SOGGA predicts that the (10$\bar{1}$0) face of YCoGa intermetallic [P$\bar{6}$2m, no. 189] (17.9-Å-thick slab) has a work function φ of 3.04 eV.
DFT-r2SCAN gives a neutral C interstitial in ZrCoC [P-62m] (27-atom cell) an average DOS within approximately ±0.4 eV of the Fermi level of 0.319 states/eV per atom, a degree of spin polarisation around E$_F$ of 5.54 %, a net spin magnetic moment per cell of 8.841 Bohr magnetons and a largest on-site spin moment of 1.300 Bohr magnetons.
DFT-HSE06 predicts that tantalum tungsten carbide (Ta$_3$WC$_4$) [C2/m, no. 12] has a V/N of 10.8 Å3/atom.
DFT-HSE06 predicts that a (110) surface slab of TiV$_2$ intermetallic (approximately 9 Å thick, with Hf on the outermost Ti sites) has a work function φ of 4.57 eV.
DFT-PBEsol gives a neutral Pt vacancy in RuPtGa2 [P4/mmm] (32-atom cell, from the pure elements) a formation energy of 1.19 eV.
r2SCAN+D3(BJ) gives the (100) face of NbPd$_2$ intermetallic [I4/mmm, no. 139] (5.0-Å-thick slab) a surface energy of 2.77 J m-2.
DFT-HSE06 predicts that substitutional Se on the S site (SeS) (site 2 of 2) in Ag$_2$Al$_2$S$_3$Te [C2, no. 5] (5.56% Se-doped) has a computed largest E$_g$ near the Fermi energy of 2.552 eV and a computed HOMO-LUMO energy gap ΔE$_{HL}$ of 2.552 eV.
AM05 gives yttrium scandium aluminum carbide (YSc$_2$AlC) [P4/mmm, no. 123] (remark: doubtful: the average over energy may be far from the value at the Fermi level itself, and can even change the other way) an average DOS within approximately ±0.4 eV of the Fermi level of 0.455 states/eV per atom.
DFT-PBEsol predicts that a (100) surface slab of PdNi$_4$ intermetallic (approximately 7 Å thick, {211} in cubic notation) has an average DOS within approximately ±0.2 eV of the Fermi level of 1.742 states/eV per atom, a degree of spin polarisation around E$_F$ of -78.70 % and a largest on-site spin moment of 0.749 Bohr magnetons.
DFT-HSE06 predicts that a neutral vacant O site (VO) (site 5 of 10) in hafnium tungsten oxide (HfWO$_5$) [Pm, no. 6] (28-atom simulation cell) (remark: doubtful: the moment doesn't fit the electron count, so bands are partly filled on this k-mesh) has a computed largest E$_g$ near the Fermi energy of 1.566 eV, a computed HOMO-LUMO energy gap ΔE$_{HL}$ of 0.000 eV, a net spin magnetic moment per cell of 1 Bohr magnetons and a largest on-site spin moment of 0.834 Bohr magnetons.
HSE06+D3 predicts that AsSBr [P21/m] has an a of 6.308 angstrom, a lattice parameter b of 3.710 angstrom, a length of lattice vector c of 6.719 angstrom, a theoretical density of 3.947 g cm⁻³, a mean nearest-neighbour distance of 2.430 angstrom and an average distance d$_{avg}$ from S to the 3 nearest atoms of 2.432 angstrom.
DFT-HSE06 predicts that a neutral vacant Se site (VSe) (site 1 of 3) in a sheet of zirconium tin selenide (ZrSnSe$_4$) (36 atoms per supercell, pure elements as reference) (remark: doubtful: it includes the strain energy of another functional's geometry) has a formation energy of 3.18 eV.
DFT-PBEsol predicts that substitutional Mo on the Nb site (MoNb) in NbPt$_5$Pd$_2$ intermetallic [I4/mmm, no. 139] (1 out of 5) has a ΔE$_{sub}$ of 1.82 eV.
r2SCAN+SOC predicts that a neutral Al interstitial in LaPt3Al2 [P6/mmm] (36-atom cell) has an average DOS within approximately ±0.4 eV of the Fermi level of 0.382 states/eV per atom.
r2SCAN0 gives zirconium nickel bismuth antimonide (Zr$_3$Ni$_4$Bi$_2$Sb$_2$) [I$\bar{4}$2m, no. 121] a computed energy gap of 1.38 eV.
HSE03 gives CaZn$_2$Ga$_3$ intermetallic [P6/mmm, no. 191] an average DOS within approximately ±0.4 eV of the Fermi level of 0.307 states/eV per atom.